Calculated properties

Calculations on GaMg2Ca8 (space group C2/m, no. 12) with r2SCAN yield a highest ν_NQR(Ga) of 4.92 MHz. With r2SCAN+rVV10, we obtain for C13H15Cl2NO2 (space group P-1, no. 2) a minimum H–O interatomic distance of 0.96 Å, a minimum H–N interatomic distance of 1.04 Å, a minimum C–H interatomic distance of 1.08 Å, a closest C–C contact distance of 1.35 Å, a minimum C–Cl interatomic distance of 1.73 Å and a minimum H–Cl interatomic distance of 2.10 Å. With HSE06, we obtain for YPm2Tl3Se6 (space group C2/m, no. 12) (remark: 4f levels left out) a theoretical min. direct gap of 2.31 eV, a theoretical E_g (with SOC) of 1.66 eV and a theoretical smallest direct gap including spin–orbit coupling (SOC) of 2.11 eV. Calculations on AlMgGd3S7 (space group P63, no. 173) with r2SCAN yield a shear elastic modulus of 38.2 GPa, an elastic modulus (E) of 95.2 GPa, a Poisson's ratio (μ) of 0.24, a calculated density of 4.86 g cm⁻³, a bulk modulus under hydrostatic loading of 62.1 GPa and a universal anisotropic index of 0.11. Calculations on NbLaSrBaO6 (space group P222, no. 16) with r2SCAN yield a conduction-band density-of-states effective mass of 2.0 m0, an effective density of states for electrons at T = 300 K of 7.3e+19 cm^-3, a CB1–CB2 separation of 0.01 eV, a hole mass of 6.0 m0, an effective hole mass for density of states calculations of 9.2 m0 and a 300 K effective density of valence-band states N_V of 7e+20 cm^-3. With r2SCAN+U, we obtain for V6O13 (space group Fmmm, no. 69) an elastic tensor component C11 of 359 GPa, an elastic tensor component C12 of 161 GPa, an elastic tensor component C13 of 127 GPa, an elastic tensor component C22 of 339 GPa, an elastic tensor component C23 of 103 GPa and an elastic tensor component C33 of 217 GPa. Calculations on C22H44N2O4 (space group P-1, no. 2) with r2SCAN+rVV10 yield a conduction-band density-of-states effective mass of 3.0 m0, an effective density of states for electrons at T = 300 K of 1.3e+20 cm^-3, a CB1–CB2 separation of 0.23 eV, a hole mass of 4.6 m0, an effective hole mass for density of states calculations of 6.0 m0 and a 300 K effective density of valence-band states N_V of 3.7e+20 cm^-3. Calculations on Sc3CoRu2Ga3 (space group P-62m) with r2SCAN yield a plasma frequency ω_p of 3.41 eV, a r.m.s. Fermi speed of 3.28 ×10⁵ m/s, a resistivity–mean free path product (ρλ) of 15.8 ×10⁻¹⁶ Ω m², a plasma frequency along the direction where it is lowest of 2.81 eV, a largest principal plasma frequency of 4.38 eV and a figure of merit ρλ along the optimal transport axis of 9.51 ×10⁻¹⁶ Ω m².